IrCo5 (space group No. 65); LDA; DOS within ~0.2 eV of E_F: 1.631 states/eV per atom; spin polarization near the Fermi level: -9.46 %; highest spin moment of any atom: 1.316 Bohr magnetons
orthorhombic ZnSb (space group No. 61); SCAN; calculated E_gap: 0.16 eV; vs lab value: band gap = 0.5 eV (orthorhombic, indirect)